- C6Ta5Zr in P-3m1, #164, S_C (site 1 of 3), 1 out of 24: PBEsol substitutional energy 1.18 eV
- O3TaW in Cm, #8: PET-MAD-S 1.6 (machine-learned potential) volume 11.1 A^3/atom
- ordered Rb0.25K0.75Bi2 in P-4m2, #115: PBE ΔH_mix relative to KBi2 (Fd-3m) and RbBi2 (Fd-3m) 0.349 meV atom⁻¹
- LiHg3 in P63/mmc, (0001) surface, 7.1 Å film: optB86b-vdW computed electronic band gap 0.00 eV [measured: bulk LiHg3 (DO_19, P63/mmc): band gap = 0 eV (a metal, no gap)]